DFT results

When orthorhombic NiV2(NH3)2O6 (#62) is calculated with r2SCAN+U, the electrons per atom (filled shells, Ni 3d) is 8.2, the band centre from the valence band top (filled shells, Ni 3d) is -2.40 eV, the electrons per atom (filled shells, V 3d) is 2.9, the band centre from the valence band top (filled shells, V 3d) is -3.90 eV, the electrons per atom (filled shells, O 2p) is 4.8 and the band centre from the valence band top (filled shells, O 2p) is -2.99 eV.
We ran r2SCAN on monoclinic MgNb2Ir3Sb3 (#9) and found that its electrons per atom (filled shells, Sb 5p) is 3.6 and its band centre from the valence band top (filled shells, Sb 5p) is -3.81 eV.
When monoclinic Rb3USn2S6 (#12) is calculated with r2SCAN+rVV10, the electrons per atom (filled shells, Rb 4p) is 6.0, the band centre from the valence band top (filled shells, Rb 4p) is -11.19 eV, the electrons per atom (filled shells, U 6d) is 2.7, the electrons per atom (filled shells, U 5f) is 2.8, the band centre from the valence band top (filled shells, U 5f) is -1.11 eV and the electrons per atom (filled shells, Sn 5s) is 1.9.
We ran r2SCAN on orthorhombic Cu2CdSiTe2S2 (#42) and found that its electrons per atom (filled shells, Cu 3d) is 9.8, its band centre from the valence band top (filled shells, Cu 3d) is -2.09 eV, its electrons per atom (filled shells, Cd 4d) is 10, its band centre from the valence band top (filled shells, Cd 4d) is -9.22 eV, its electrons per atom (filled shells, Si 3p) is 2.3 and its electrons per atom (filled shells, Te 5s) is 1.8.
We ran r2SCAN on Sr4Ru4O11 (Pm) and found that its electrons per atom (filled shells, Ru 4d) is 6.1, its band centre from the Fermi level (filled shells, Ru 4d) is -3.75 eV, its electrons per atom (filled shells, O 2p) is 5.0 and its band centre from the Fermi level (filled shells, O 2p) is -4.57 eV.
When tetragonal Sr2AgZn4Ga3 (#115) is calculated with r2SCAN, the electrons per atom (filled shells, Ag 4d) is 9.8, the band centre from the Fermi level (filled shells, Ag 4d) is -5.17 eV, the electrons per atom (filled shells, Zn 3d) is 10, the band centre from the Fermi level (filled shells, Zn 3d) is -7.47 eV, the electrons per atom (filled shells, Ga 4s) is 1.6 and the band centre from the Fermi level (filled shells, Ga 4s) is -6.24 eV.
When cubic ZnMnCr4Se8 (#216) is calculated with r2SCAN, the electrons per atom (filled shells, Zn 3d) is 10, the band centre from the valence band top (filled shells, Zn 3d) is -7.12 eV, the electrons per atom (filled shells, Mn 3d) is 5.3, the band centre from the valence band top (filled shells, Mn 3d) is -3.36 eV, the electrons per atom (filled shells, Cr 3d) is 4.7 and the band centre from the valence band top (filled shells, Cr 3d) is -2.34 eV.
We ran r2SCAN on SmAu2In (Fm-3m) and found that its electrons per atom (filled shells, Sm 5d) is 2.4, its band centre from the Fermi level (filled shells, Sm 5d) is -2.90 eV, its electrons per atom (filled shells, Au 5d) is 9.6, its band centre from the Fermi level (filled shells, Au 5d) is -4.70 eV, its electrons per atom (filled shells, In 5s) is 1.3 and its band centre from the Fermi level (filled shells, In 5s) is -5.74 eV.
We ran r2SCAN on orthorhombic LaMgGe2 (#62) and found that its electrons per atom (filled shells, Ge 4p) is 3.1 and its band centre from the Fermi level (filled shells, Ge 4p) is -3.16 eV.
We ran r2SCAN on cubic V6PtSn (#200) and found that its electrons per atom (filled shells, Sn 5p) is 3.2 and its band centre from the Fermi level (filled shells, Sn 5p) is -3.76 eV.
When orthorhombic Ir3Zn5 (#65) is calculated with r2SCAN, the electrons per atom (filled shells, Ir 5d) is 8.5, the band centre from the Fermi level (filled shells, Ir 5d) is -2.43 eV, the electrons per atom (filled shells, Zn 3d) is 10 and the band centre from the Fermi level (filled shells, Zn 3d) is -7.29 eV.
When trigonal BaIn2Ge2 (#164) is calculated with r2SCAN, the electrons per atom (filled shells, Ba 5p) is 5.9, the band centre from the Fermi level (filled shells, Ba 5p) is -13.89 eV, the electrons per atom (filled shells, In 5s) is 1.1, the band centre from the Fermi level (filled shells, In 5s) is -5.96 eV, the electrons per atom (filled shells, In 5p) is 1.8 and the band centre from the Fermi level (filled shells, In 5p) is -3.96 eV.
When orthorhombic Ag2PdCl6 (#58) is calculated with r2SCAN, the electrons per atom (filled shells, Ag 4d) is 9.8, the band centre from the valence band top (filled shells, Ag 4d) is -2.15 eV, the electrons per atom (filled shells, Pd 4d) is 8.3, the band centre from the valence band top (filled shells, Pd 4d) is -4.07 eV, the electrons per atom (filled shells, Cl 3p) is 5.4 and the band centre from the valence band top (filled shells, Cl 3p) is -2.85 eV.
We ran r2SCAN on SrYGa4 (I-4m2) and found that its electrons per atom (filled shells, Y 4d) is 1.9, its band centre from the Fermi level (filled shells, Y 4d) is -1.85 eV, its electrons per atom (filled shells, Ga 4s) is 1.1, its band centre from the Fermi level (filled shells, Ga 4s) is -6.79 eV, its electrons per atom (filled shells, Ga 4p) is 2.5 and its band centre from the Fermi level (filled shells, Ga 4p) is -2.48 eV.
When monoclinic NaMnBO3 (#15) is calculated with r2SCAN+U, the electrons per atom (filled shells, Mn 3d) is 5.2, the band centre from the valence band top (filled shells, Mn 3d) is -2.23 eV, the electrons per atom (filled shells, B 2p) is 1.1, the band centre from the valence band top (filled shells, B 2p) is -5.46 eV, the electrons per atom (filled shells, O 2p) is 5.1 and the band centre from the valence band top (filled shells, O 2p) is -3.74 eV.
We ran r2SCAN on rhombohedral Ca3MgAg8 (#160) and found that its electrons per atom (filled shells, Ag 4d) is 9.9 and its band centre from the Fermi level (filled shells, Ag 4d) is -5.01 eV.
We ran r2SCAN on tetragonal Zr5RuCu4 (#123) and found that its electrons per atom (filled shells, Zr 4d) is 3.2, its band centre from the Fermi level (filled shells, Zr 4d) is -2.17 eV, its electrons per atom (filled shells, Ru 4d) is 7.4, its band centre from the Fermi level (filled shells, Ru 4d) is -2.79 eV, its electrons per atom (filled shells, Cu 3d) is 9.6 and its band centre from the Fermi level (filled shells, Cu 3d) is -3.37 eV.
We ran r2SCAN on NZP-type KZr2(AsO4)3 and found that its electrons per atom (filled shells, K 3p) is 6.0, its band centre from the valence band top (filled shells, K 3p) is -10.97 eV, its electrons per atom (filled shells, Zr 4d) is 1.7, its band centre from the valence band top (filled shells, Zr 4d) is -3.30 eV, its electrons per atom (filled shells, As 4s) is 0.5 and its band centre from the valence band top (filled shells, As 4s) is -8.25 eV.
When monoclinic Pd8CuZn2 (#12) is calculated with r2SCAN, the electrons per atom (filled shells, Pd 4d) is 9.4, the band centre from the Fermi level (filled shells, Pd 4d) is -2.53 eV, the electrons per atom (filled shells, Cu 3d) is 9.8, the band centre from the Fermi level (filled shells, Cu 3d) is -1.94 eV, the electrons per atom (filled shells, Zn 3d) is 10 and the band centre from the Fermi level (filled shells, Zn 3d) is -7.01 eV.
When Ag7Te2Se2 (Cm) is calculated with r2SCAN, the electrons per atom (filled shells, Ag 4d) is 9.8, the band centre from the Fermi level (filled shells, Ag 4d) is -4.00 eV, the electrons per atom (filled shells, Te 5s) is 1.9, the band centre from the Fermi level (filled shells, Te 5s) is -11.24 eV, the electrons per atom (filled shells, Te 5p) is 4.7 and the band centre from the Fermi level (filled shells, Te 5p) is -2.56 eV.
When monoclinic GdTa4O12 (#6) is calculated with r2SCAN, the electrons per atom (filled shells, Gd 5d) is 1.1, the band centre from the valence band top (filled shells, Gd 5d) is -2.95 eV, the electrons per atom (filled shells, Gd 4f) is 7.1, the band centre from the valence band top (filled shells, Gd 4f) is -2.60 eV, the electrons per atom (filled shells, Ta 5d) is 2.3 and the band centre from the valence band top (filled shells, Ta 5d) is -3.83 eV.
We ran r2SCAN on tetragonal Ti2AgIn3 (#123) and found that its electrons per atom (filled shells, Ti 3d) is 2.9, its band centre from the Fermi level (filled shells, Ti 3d) is -1.27 eV, its electrons per atom (filled shells, Ag 4d) is 9.8, its band centre from the Fermi level (filled shells, Ag 4d) is -5.47 eV, its electrons per atom (filled shells, In 5s) is 1.1 and its band centre from the Fermi level (filled shells, In 5s) is -6.35 eV.
When NbPd9Zn2 (P4/mmm) is calculated with r2SCAN, the electrons per atom (filled shells, Nb 4d) is 3.9, the band centre from the Fermi level (filled shells, Nb 4d) is -3.25 eV, the electrons per atom (filled shells, Pd 4d) is 9.3, the band centre from the Fermi level (filled shells, Pd 4d) is -2.80 eV, the electrons per atom (filled shells, Zn 3d) is 10 and the band centre from the Fermi level (filled shells, Zn 3d) is -6.87 eV.
We ran r2SCAN+U on SrCu2(TeO3)2Cl2 (P21) and found that its electrons per atom (filled shells, Cu 3d) is 9.2, its band centre from the valence band top (filled shells, Cu 3d) is -3.34 eV, its electrons per atom (filled shells, Te 5s) is 1.4, its band centre from the valence band top (filled shells, Te 5s) is -8.22 eV, its electrons per atom (filled shells, Te 5p) is 1.9 and its band centre from the valence band top (filled shells, Te 5p) is -4.18 eV.